Computed values

| formula | symmetry | theory | inverse absorption coefficient α⁻¹ at 30.4 nm from time-dependent density functional theory [nm] | inverse absorption coefficient α⁻¹ at 58.4 nm from time-dependent density functional theory [nm] | reflectance at a wavelength of 30.4 nm from time-dependent density functional theory [%] | reflectance at a wavelength of 58.4 nm from time-dependent density functional theory [%] |
|---|---|---|---|---|---|---|
| C2TiW | R-3m | r²SCAN | 16.5 | 5.4 | 0.53 | 32.9 |
| BaCr5S8 | C2/m | r²SCAN | 90.6 | 8.6 | 0.24 | 22.3 |